Simulation summary

We ran DFT-r2SCAN on TiAgCuFr2S4 in C222 and found that its formation energy is -1.21 eV per atom.